How well do first-principles methods describe GdCo2B2 (I4/mmm)?

Net moment
- calculated, GGA-PBE: 0 μB/atom
- calculated, HISS: 1.393 μB/atom
- calculated, PBEsol+U: 1.423 μB/atom
- calculated, TASK: 1.419 μB/atom
- calculated, r²SCAN: 1.416 μB/atom
- calculated, GGA-PBEsol: 1.401 μB/atom
- calculated, PBEsol+SOC: 1.391 μB/atom
- calculated, HSE06: 1.396 μB/atom
- lab: 1.28 μB (saturation moment per atom)
- lab: 1.4 μB (saturation moment per atom, single crystal)

Lattice constant c
- calculated, GGA-PBEsol: 9.416 Å
- lab: 9.555 Å (body-centred tetragonal)

Lattice constant a
- calculated, GGA-PBEsol: 3.518 Å
- lab: 3.574 Å (body-centred tetragonal)
- lab: 3.575 Å (298 K)